Calculated properties

film of tetragonal BaSe3(001) on tetragonal Cu2ZnSnS4(001) | r²SCAN+rVV10 with HSE06 band edges | valence band discontinuity ΔEv (positive if higher in BaSe3) -0.844 eV | conduction band discontinuity ΔEc (positive if higher in BaSe3) -0.316 eV